First-principles data

an α-In2Se3-type monolayer of In2Se3, uniform polarization reversal at fixed lattice, starting with the fourfold metal below and sixfold above, s is the path length over all atoms by r2SCAN+rVV10 (remark: not checked against measurements) -> ΔV at s = 0.27 Å (vacuum above minus vacuum below) -1.35 V, ΔV at s = 0.55 Å (vacuum above minus vacuum below) -1.31 V, ΔV at s = 0.83 Å (vacuum above minus vacuum below) -1.24 V, ΔV at s = 1.12 Å (vacuum above minus vacuum below) -1.12 V, ΔV at s = 1.41 Å (vacuum above minus vacuum below) -0.97 V, ΔV at s = 1.69 Å (vacuum above minus vacuum below) -0.78 V
α-In2Se3-type Ga2Se3 monolayer, at -4% biaxial strain, uniform polarization reversal at fixed lattice, starting with the fourfold metal below and sixfold above, s is the path length over all atoms by r2SCAN+rVV10 (remark: not checked against measurements) -> ΔV at s = 0.27 Å (vacuum above minus vacuum below) -1.39 V, ΔV at s = 0.54 Å (vacuum above minus vacuum below) -1.30 V, ΔV at s = 0.82 Å (vacuum above minus vacuum below) -1.21 V, ΔV at s = 1.11 Å (vacuum above minus vacuum below) -1.10 V, ΔV at s = 1.4 Å (vacuum above minus vacuum below) -0.94 V, ΔV at s = 1.71 Å (vacuum above minus vacuum below) -0.68 V
CuInP2S6-type monolayer CuInP2S6, at -1% biaxial strain, uniform polarization reversal at fixed lattice, starting with the dipole pointing up, s is the path length over all atoms by r2SCAN+rVV10 (remark: not checked against measurements) -> ΔV at s = 0.27 Å (vacuum above minus vacuum below) 0.42 V, ΔV at s = 0.55 Å (vacuum above minus vacuum below) 0.34 V, ΔV at s = 0.85 Å (vacuum above minus vacuum below) 0.24 V, ΔV at s = 1.17 Å (vacuum above minus vacuum below) 0.13 V, ΔV at s = 1.42 Å (vacuum above minus vacuum below) 0.05 V, ΔV at s = 1.72 Å (vacuum above minus vacuum below) 0.00 V